Crystal	Case	Theory	Remark	E<sub>TS</sub> − E(gas-phase reactant) [eV]
chd* → cyclo[CH<sub>2</sub>CHCHCHCHCH]* + H* on the (110) facet of Mo precovered with 2.7 CH<sub>2</sub>CHCH<sub>2</sub> per square nanometre	1.12 nm² cell, chd: 1,3-cyclohexadiene	rev-vdW-DF2	this method missed its lab check on clean surfaces' barriers; the layer rearranges into a higher form than its reference, and a lower one may exist; any barrier to entering the layer is left out	-1.62